[PET-OMat-S (machine-learned potential)] rhombohedral ordered PbS0.5Se0.5 (space group R-3m, no. 166), at 1.5 GPa (remark: without LO-TO splitting): highest Γ-point phonon frequency = 190 1/cm
[optB88-vdW] Li5NCl2 (space group R-3m), +1.5% uniaxial strain along [1-100]: strain energy = 0.715 meV per atom, axial stress under uniaxial loading (tensile positive) = 1.079 GPa
[DFT (PBE)] orthorhombic Cd3HgS2Se2 (space group Pmm2, no. 25): theoretical direct band gap = 0.265 eV
[PBEsol+SOC] orthorhombic TiTa (space group Cmmm, no. 65), -2.4% uniaxial strain along [100]: near-Fermi-level density of states (DOS, window half-width ≈ 0.2 eV) = 1.720 states/eV per atom, mean Fermi velocity ⟨vF⟩ = 3.397 10⁵ m/s
[r2SCAN meta-GGA] Ga2Al2SnO8 (space group C2/m), +2% biaxial strain in the (100) plane: volume per atom = 11.3 Å³/atom
[GLLB-SC] trigonal HfSnSe4 (space group P-3m1, no. 164), +1.6% biaxial strain in the (0001) plane: effective mass of electrons = 0.42 m₀
[DFT (PBEsol)] rhombohedral InGaO3 (space group R32, no. 155): cell parameter a = 5.284 Å, cell length c = 13.92 Å, density = 6.886 g/cm3, average nearest-neighbor distance = 2.031 Å, shortest center-to-vertex distance in the In coordination polyhedron = 2.091 Å, maximum first-shell bond length around indium = 2.276 Å
[AM05] monoclinic ZrO2 (space group P2_1/c, no. 14) (remark: doubtful: it includes the strain energy of another functional's geometry): energy relative to the fluorite phase = -56.86 meV per atom
[DFT (PBE)] trigonal Ni2In3 (space group P-3m1, no. 164), -2% biaxial strain in the (0001) plane: theoretical band-gap energy = 0.00 eV
[PBE+D3(BJ)] In5Ga3Te3Se5 (space group Cm), -1% uniaxial strain along [010] (remark: doubtful: the gap is so narrow that the bands may be inverted): directionally averaged hole effective mass (harmonic mean) = 0.087 m₀
[r2SCAN meta-GGA] rhombohedral Zr3NbC4 (space group R-3m, no. 166), +2% biaxial strain in the (0001) plane: near-Fermi-level density of states (DOS, window half-width ≈ 0.2 eV) = 0.256 states/eV per atom, strain energy = 15.90 meV per atom, mean in-plane normal stress in the tension-positive convention = 10.03 GPa
[DFT (PBE)] FeB-type HfSi (space group Pnma): maximum first-shell bond length around hafnium = 2.894 Å